an isolated pair of neutral Rh and Cs atoms, lowest electronic state found by scalar-relativistic r²SCAN → energy of the highest occupied orbital at an internuclear distance of 0.8 Å -2.54 eV, energy of the highest occupied orbital at an internuclear distance of 0.9 Å -2.01 eV, energy of the highest occupied orbital at an internuclear distance of 1 Å -3.48 eV, energy of the highest occupied orbital at an internuclear distance of 1.1 Å -4.54 eV, energy of the highest occupied orbital at an internuclear distance of 1.2 Å -5.65 eV, energy of the highest occupied orbital at an internuclear distance of 1.3 Å -6.24 eV
amorphous SiO2 with 4.1 OH per nm², O atom (in a molecule with no bond to the surface; bonded to H and C; accepting an H bond from O, donating an H bond to O) of intact adsorbed BuOH, coverage 0.69 per nm² by HSE06 ΔSCF on r²SCAN+rVV10 geometries (remark: its lab check passed, but had no case like this; one small patch, and a learned potential made the glass; the surface is metastable, as it has a lower form) → O 1s binding energy (referenced to the vacuum level of the adsorbate-free surface, calibrated to one measured line) 538.45 eV, O 1s BE shift from the substrate signal 0.28 eV
polar orthorhombic (Pca21) ZrO2 with Al on 6.25% of the cation sites and compensating vacancies on 1.56% of the O sites, (111) film at +2% biaxial strain, one quasi-random Zr30Al2O63 cell, single domain, axis 1 the long one and 3 along the polarization as counted from fluorite by r²SCAN+rVV10 (remark: the polar phase is strongly distorted) → clamped-ion elastic constant C33 423 GPa
Ge–Ge bond oxidation in GeH2(OH)-GeH3 (a germanium cluster model) by H2O2 in aqueous solution, microsolvated by 3 additional H2O, c(etchant) = 1 mol/L, oxidation in multiple steps by ωB97M-V/SMD//B3LYP-D4 (remark: this method missed its lab check; the change with temperature is unreliable; ωB97M-V's barriers for Ge and SiGe are far above those from measured etch rates) → Gibbs free energy barrier at 80 °C (largest rise from the reactants or any preceding minimum) 158.0 kJ/mol, log10 of the Eyring rate constant per bond (s⁻¹) at 80 °C and 1 M etchant -10.5